First-principles data

formula & space group & case & functional & frequency of the lowest Γ-point optical mode (negative values denote imaginary frequencies) [1/cm] \\
\hline
Ag3TiAl4 & P4/mmm & on the lattice of Ag3CoAl4 & MACE-MPA-0 (machine-learned potential) & 56.51 \\
Ir2In2B & Immm & at 1.5 GPa & MACE-MPA-0 (machine-learned potential) & 80.50 \\
CrBa₂TeO₆ & No. 225 & - & HSE06 hybrid DFT & 121.7 \\
InCu₂BSe₄ & No. 82 & - & DFT (PBEsol) & 57.74 \\
ZnPd₂Ti & No. 123 & - & DFT (PBEsol) & 119.5 \\
Al₃Mo₈B & No. 89 & - & r2SCAN meta-GGA & 103.0 \\
AuBaP & No. 109 & - & r2SCAN meta-GGA & 51.27 \\
Zr₃SSe₅ & No. 156 & +2% (0001) biaxial strain, out-of-plane dimension fixed & rVV10 & 19.25 \\